DFT (r2SCAN) run on monoclinic YVOSe₂ (#12), at 300 kelvin finished: heat-carrier mean free path (median) = 15 nm, v_median of heat-carrying phonons = 2.5 km/s, median phonon scattering time for heat-carrying modes = 6.2 ps
DFT (r2SCAN) run on rhombohedral potassium hexahydroxoplumbate(IV) (K₂Pb(OH)₆) (#148), at 300 kelvin finished: κ_lat (a axis) = 1.8 W/mK, lattice thermal conductivity along [010] = 1.8 W/mK, κ_lat (c axis) = 2.3 W/mK
r2SCAN + spin-orbit coupling run on BiInS2 (C2/m), electrons (remark: The undoped crystal's own electrons and holes change the coefficient by 10 μV/K or more up to 10²⁰ per cm³ at 300 K, up to 10²⁰ at 600 K and up to 10²¹ at 900 K, and the second set's often at heavier doping and lower temperature too. Those values, of which some even have their sign reversed, hang on the overlap, and on giving electrons and holes the same relaxation time. r2SCAN can close a real gap. HSE06 gives these bands no gap) finished: thermoelectric power at 600 K and a carrier density of 1e+18 cm⁻³ = 20 μV K⁻¹, thermoelectric power at 600 K and a carrier density of 1e+19 cm⁻³ = 19 μV K⁻¹, thermoelectric power at 600 K and a carrier density of 1e+20 cm⁻³ = 7 μV K⁻¹, thermoelectric power at 600 K and a carrier density of 1e+21 cm⁻³ = -59 μV K⁻¹
DFT (r2SCAN) run on tetragonal AgAlSiS₄ (#82) finished: maximum longitudinal piezoelectric coefficient e33* = 0.23 C m⁻², effective d33 along the optimum direction = 4.5 pC/N, max. piezo charge constant d (shear mode) = 9.0 pC/N, hydrostatic charge coefficient dh (absolute value) = 0.0 pC/N, piezoelectric voltage constant g33 maximized over crystal orientation = 67.6 mV m/N, highest electromechanical coupling constant K² (thickness mode) = 1.0 %
DFT (r2SCAN) run on orthorhombic LaRh₃Si₂ (#74) finished: electrical resistivity along the a axis at 300 K = 13 μΩ·cm, electrical resistivity along the b axis at 300 K = 22 μΩ·cm, resistivity ρc at T = 300 K = 30 μΩ·cm
HSE06 + spin-orbit coupling run on trigonal YAgP₂S₆ (#163), valence-band holes finished: thermoelectric power at 600 K and a carrier density of 1e+18 cm⁻³ = 776 μV K⁻¹, thermoelectric power at 600 K and a carrier density of 1e+19 cm⁻³ = 578 μV K⁻¹, thermoelectric power at 600 K and a carrier density of 1e+20 cm⁻³ = 380 μV K⁻¹, thermoelectric power at 600 K and a carrier density of 1e+21 cm⁻³ = 185 μV K⁻¹
r2SCAN+rVV10 and HSE06 run on monoclinic RbFeSe₂ (#15) finished: band center of the strongest IR absorption = 245 1/cm, absolute infrared intensity of the most intense band = 221 km/mol, sum of IR intensities = 395 km/mol, frequency of the highest polar LO mode = 301 1/cm
DFT (r2SCAN) run on orthorhombic Ca₂ZnAsP (#36) (remark: signs depend on the cell's orientation) finished: piezoelectric stress constant (e15) = -0.08 C m⁻², piezoelectric stress constant (e24) = -0.38 C m⁻², piezoelectric stress constant (e31) = -0.04 C m⁻², piezoelectric stress constant (e32) = -0.69 C m⁻², piezoelectric stress constant (e33) = 1.05 C m⁻²
DFT (r2SCAN) run on tetragonal Sm₂Pd₂In (#127) finished: plasma frequency along the a axis = 3.6 eV, plasma energy along the c axis = 4.1 eV
r2SCAN+rVV10 run on rhombohedral cadmium selenide (CdSe) (#160) finished: E_f = -0.7 eV per atom; vs measured: CdSe (P63mc): formation enthalpy = -0.707 eV/atom (300 K)
r2SCAN + spin-orbit coupling run on tetragonal Zn₃P₂S₈ (#118), valence-band holes finished: thermoelectric power at 600 K and a carrier density of 1e+18 cm⁻³ = 645 μV K⁻¹, thermoelectric power at 600 K and a carrier density of 1e+19 cm⁻³ = 448 μV K⁻¹, thermoelectric power at 600 K and a carrier density of 1e+20 cm⁻³ = 259 μV K⁻¹, thermoelectric power at 600 K and a carrier density of 1e+21 cm⁻³ = 112 μV K⁻¹
DFT (r2SCAN) run on cubic Zn₃BeSe₄ (#215) (remark: signs depend on the cell's orientation) finished: piezoelectric stress constant (e14) = -0.04 C m⁻²
r2SCAN + spin-orbit coupling run on cubic ordered ZnSe₀.₇₅S₀.₂₅ (#215), valence-band holes finished: thermoelectric power at 900 K and a carrier density of 1e+18 cm⁻³ = 688 μV K⁻¹, thermoelectric power at 900 K and a carrier density of 1e+19 cm⁻³ = 491 μV K⁻¹, thermoelectric power at 900 K and a carrier density of 1e+20 cm⁻³ = 299 μV K⁻¹, thermoelectric power at 900 K and a carrier density of 1e+21 cm⁻³ = 142 μV K⁻¹
DFT (r2SCAN) run on Pr2O2S (P-3m1) finished: ω_max = 528 1/cm, maximum longitudinal phonon frequency at the Gamma point = 527 1/cm, average phonon wavenumber = 254 1/cm, TD derived from the average phonon frequency = 488 K, largest phonon DOS gap = 0 1/cm, ZPE = 47.3 meV atom⁻¹
DFT (r2SCAN) run on rhombohedral AgCuF₆ (#148) finished: silver phonon band centre = 201 1/cm, copper phonon band centre = 281 1/cm, fluorine phonon band centre = 294 1/cm
DFT (r2SCAN) run on lutetium aluminum garnet (LuAG) finished: heat capacity per unit mass at 300 K = 0.414 J/g·K
DFT (r2SCAN) run on orthorhombic PrPtSn (#62) finished: electrical resistivity along the a axis at 300 K = 80 μΩ·cm, electrical resistivity along the b axis at 300 K = 35 μΩ·cm, resistivity ρc at T = 300 K = 70 μΩ·cm
r2SCAN+U run on Na2Fe(SO4)F3 (P21/m) finished: E_hull = 3 meV atom⁻¹, calculated density = 3.12 g/cm^3
DFT (r2SCAN) run on AgZn2AlSe4 (I-42m), at 300 K finished: phonon frequency at which cumulative κ_lat reaches 50% of the total = 27 1/cm, phonon frequency at which cumulative κ_lat reaches 90% of the total = 89 1/cm
r2SCAN+U run on orthorhombic BaCo(SeO₃)₂ (#62), at 300 kelvin finished: κ_lat (a axis) = 1.4 W/mK, lattice thermal conductivity along [010] = 2.3 W/mK, κ_lat (c axis) = 1.4 W/mK
hybrid DFT (HSE06) run on orthorhombic FeGe₂O₄ (#74) finished: high-frequency dielectric constant = 5.11, refraction index = 2.26, birefringence magnitude = 0.020, sub-gap reflectivity R = 0.150, electronic polarizability αe = 11.4 Å³ per formula unit
HSE06 + spin-orbit coupling run on cubic Zr₃Ni₃Sb₄ (#220), valence-band holes finished: thermoelectric power at 300 K and a carrier density of 1e+18 cm⁻³ = 622 μV K⁻¹, thermoelectric power at 300 K and a carrier density of 1e+19 cm⁻³ = 424 μV K⁻¹, thermoelectric power at 300 K and a carrier density of 1e+20 cm⁻³ = 234 μV K⁻¹, thermoelectric power at 300 K and a carrier density of 1e+21 cm⁻³ = 82 μV K⁻¹
r2SCAN + spin-orbit coupling run on LiMgVO4 (Cmcm), electrons (remark: The electrons are so heavy that they may hop rather than move in bands, which the calculation assumes) finished: (S²σ/τ)_max at T = 300 K = 9.1 ×10¹⁰ W/(m K² s), (S²σ/τ)_max at T = 600 K = 17 ×10¹⁰ W/(m K² s), (S²σ/τ)_max at T = 900 K = 17 ×10¹⁰ W/(m K² s)
DFT (r2SCAN) run on triclinic Rb₂Cu(H₂P₂O₇)₂·2H₂O (#2) finished: O a-axis RMS displacement at 298 K = 0.145 angstrom, rms vibrational amplitude of O in the b direction at 298 K = 0.160 angstrom, O c-axis RMS displacement at 298 K = 0.144 angstrom
HSE06 + spin-orbit coupling run on orthorhombic potassium thioantimonate (K₃SbS₄) (#36), valence-band holes finished: (S²σ/τ)_max at T = 300 K = 11 ×10¹⁰ W/(m K² s), (S²σ/τ)_max at T = 600 K = 20 ×10¹⁰ W/(m K² s), (S²σ/τ)_max at T = 900 K = 23 ×10¹⁰ W/(m K² s)
r2SCAN+rVV10 run on monoclinic AgBiSnS₃ (#11) finished: vibrational free energy at 50 K = 23 meV atom⁻¹, vibrational free energy at 100 K = 16 meV atom⁻¹, vibrational free energy at 200 K = -12 meV atom⁻¹, vibrational free energy at 298 K = -51 meV atom⁻¹, vibrational free energy at 600 K = -213 meV atom⁻¹, vibrational free energy at 1000 K = -488 meV atom⁻¹
hybrid DFT (HSE06) run on hexagonal Gd₃MnAlS₇ (#173) finished: high-frequency dielectric constant = 6.36, refraction index = 2.52, birefringence magnitude = 0.019, sub-gap reflectivity R = 0.187, electronic polarizability αe = 38.9 Å³ per formula unit
DFT (r2SCAN) run on tetragonal Sc₂HfAl₉ (#123) finished: superconducting Tc (mu* = 0.10) = 0.00 K, superconducting Tc (mu* = 0.16) = 0.00 K
DFT (r2SCAN) run on orthorhombic strontium thioaluminate (SrAl₂S₄) (#70) finished: mean on-site force constant Φii of Sr = 62 N/m, mean on-site force constant Φii of Al = 213 N/m, mean on-site force constant Φii of S = 146 N/m
r2SCAN+U run on Ca2BiMnO6 (Cmc21), at 600 K finished: phonon thermal conductivity (κph) = 1.2 W/mK, isotopically pure lattice thermal conductivity = 1.2 W/mK, phonon thermal conductivity for a grain size of 100 nm = 1.1 W/mK, phononic thermal diffusivity = 0.46 mm²/s, isochoric heat capacity Cv = 2.66 MJ/(m³ K), anharmonic phonon linewidth as a percentage of phonon frequency (weighted by heat capacity) = 7.6
r2SCAN+rVV10 run on monoclinic Ga₂AlTe₃ (#12) (remark: without LO-TO splitting) finished: highest phonon wavenumber at q = 0 (without LO–TO splitting) = 379 1/cm
DFT (r2SCAN) run on RhSn2 (Cmce) finished: rhodium phonon band centre = 139 1/cm, tin phonon band centre = 124 1/cm